Simulation summary

C14 Laves phase Cr2Ti ((10-10) biaxial strain, ε = -0.75%) was studied in DFT (PBEsol), where its DOS within ~0.4 eV of E_F equals 0.742 states/eV per atom, its elastic strain energy equals 1.572 meV atom⁻¹ and its average in-plane normal stress (+ tensile, − compressive) equals -2.652 GPa.